Simulation summary

When the reaction Ni(CH2CHCH2)(Cp)* → Ni(cyclo[CCHCHCHCH])(CH2CHCH2)* + H* on Ni/Si-terminated NiSi(111) precovered with 2.6 N(CH3)2 per nm² (1.16 nm² cell) is calculated with rev-vdW-DF2 (remark: this method missed its lab check on clean surfaces' barriers; the layer rearranges into a higher form than its reference, and a lower one may exist; the barrier may be too high, as the path starts above the reactants' lowest state), the intrinsic activation energy of the surface step, from the adsorbed reactant is 1.10 eV.
We ran harmonic transition-state theory on optB88-vdW//rev-vdW-DF2 on the reaction MoCp2* + O* → Mo(Cp)* + cyclo[CH(O)CHCHCHCH]* on Mo(111) (remark: the same calculation in rev-vdW-DF2 missed its lab check on barriers; an adsorbate's ring lies on the surface, and has nearly left its metal; only an estimate, as no saddle converged) and found that its log10 of the forward rate constant in s⁻¹ at 200 °C, per site at unit coverages is -9.4, its log10 of the forward rate constant in s⁻¹ at 300 °C, per site at unit coverages is -5.6 and its log10 of the forward rate constant in s⁻¹ at 400 °C, per site at unit coverages is -2.8.
We ran PBEsol on HSE06 geometries on the (H$_{\mathrm{i}}$–Ti$_{\mathrm{Hf}}$) defect complex in ordered Hf$_{0.5}$Zr$_{0.5}$O$_{2}$ (Pc) (polar orthorhombic phase, Hf and Zr in alternate (001) planes, charge -2, spin 1/2, about C1 symmetry) and found that its total spin population on the H atoms is 0.01 electrons, its total spin population on the Hf atoms is 0.01 electrons, its total spin population on the O atoms is 0.08 electrons, its total spin population on the Ti atoms is 0.85 electrons and its total spin population on the Zr atoms is 0.05 electrons.
When an O atom (bonded to 1 In and 3 Zn; 3.32 Å from the defect) at an O vacancy (charge 0; the missing O was bonded to 2 In and 1 Zn; nearest metals In at 1.7 Å, In at 2.2 Å, Zn at 2.4 Å, In at 3.0 Å and In at 3.1 Å) in amorphous oxide with a metal composition of In:Ga:Zn = 2:1:3 is calculated with LAK on r2SCAN geometries (remark: such values missed their lab check; a learned potential made the glass), the ¹⁷O NMR quadrupolar coupling parameter C_Q is -1.65 MHz.
We ran ωB97X-D3(BJ) on RhH(PF$_{3}$)$_{3}$ + HCl → RhH$_{2}$Cl(PF$_{3}$)$_{3}$ (gas phase, oxidative addition) and found that its atomic charge of Rh in the first reactant from Hirshfeld population analysis is -0.06 e, its internuclear distance of the reacting Cl–H bond in the second reactant is 1.28 Å, its Mayer's bond order for the reacting chlorine-hydrogen bond in the second-listed reactant is 0.99 and its chlorine partial charge in reactant 2 (Hirshfeld scheme) is -0.13 e.
When substitutional C on the O site plus added F near the a-SiO$_{2}$/a-InGaZnO$_{4}$ heterointerface (interface model 2) (1.9 Å into the amorphous InGaZnO4 from interface 1) is calculated with HSE06 (remark: one site in one model; its depth differs with its charge), the total spin moment in charge state +5 is 0.00 Bohr magnetons.
We ran ωB97M-V/C-PCM//B3LYP-D4 on the aqueous InCl$_{2}$(H$_{2}$O)-NHIn(OH)$_{2}$(H$_{2}$O) + HF$_{2}$⁻ reaction (In–N cleavage, InN cluster model) (3 further explicit waters, etchant at 1 mol/L, a path on which the metal first binds the new group) (remark: this method missed its lab check; the change with temperature is unreliable; the metal has fewer neighbors than in many solids, so may react far more easily than its film; the metal may hold too few waters; ωB97M-V's barriers on metals are below measured ones; forms with a further bridge, which can be much lower, were left out) and found that its log10(k$_{Eyring}$/s⁻¹) per bond at 80 °C with 1 mol/L etchant is 2.0.
When the F_O defect in a-In-Ga-Zn-O with a cation ratio of In:Ga:Zn = 2:3:1 (mean over sites) is calculated with DD-PBE0 + transition-state theory with r2SCAN prefactors (remark: a learned potential made the glass; not checked against measurements; a lower hop is often missed; one hop doesn't show how mobile it is), the log10 k$_{hop}$ for F relocating by its lowest-barrier hop, k in s⁻¹, q = +1, 100 °C is -8.6, the log10 k$_{hop}$ for F relocating by its lowest-barrier hop, k in s⁻¹, q = +1, 250 °C is -2.4 and the log10 k$_{hop}$ for F relocating by its lowest-barrier hop, k in s⁻¹, q = +1, 400 °C is 1.0.
We ran transition-state theory with Eckart tunneling on r2SCAN-D4//ωB97X-D3(BJ) on the gas-phase silylation SiH2I2 + SiHCl3 → SiH2ISiCl3 + HI (remark: not checked against measurements) and found that its log10(k$_{∞}$/cm³ molecule⁻¹ s⁻¹) at 100 °C is -44.0, its log10(k$_{∞}$/cm³ molecule⁻¹ s⁻¹) at 200 °C is -37.8, its log10(k$_{∞}$/cm³ molecule⁻¹ s⁻¹) at 300 °C is -33.8 and its log10(k$_{∞}$/cm³ molecule⁻¹ s⁻¹) at 400 °C is -30.9.
When the reaction 1/2 F2(g) → F(surface) on initially bare Ir(100), after adsorbing 0.9 F per nm² (1.18 nm² cell) is calculated with r2SCAN+rVV10 (remark: this method missed its lab check), the integral reaction energy at this coverage, averaged from zero coverage is -2.97 eV.
We ran r2SCAN on HSE06 geometries on Se on Si's site next to Zn on Si's site in diamond cubic Si (Fd-3m) (charge +1, spin 1/2, about Cs symmetry, nucleus: Si with 3 Si at 2.32 to 2.35 Å and 1 Zn at 2.40 Å, with the most spin, mean of 2 alike) (remark: probably depends on the cell's size) and found that its net unpaired spin inside the atomic Voronoi polyhedron is 0.117 electrons.
We ran HSE06 ΔSCF on r2SCAN+rVV10 geometries on a C atom (bonded to 3 H and N; one of 4 alike) of intact adsorbed SiMe2(NMe2)2 on amorphous HfO$_{2}$ with a surface fluorine density of 6.7 nm⁻² (coverage 0.84 per nm²) (remark: not checked against measurements; one small patch, and a learned potential made the glass; the surface is metastable, as it has a lower form) and found that its C 1s BE shift referenced to C attached to 3 H and one N in BDMADMS vapor is 0.72 eV.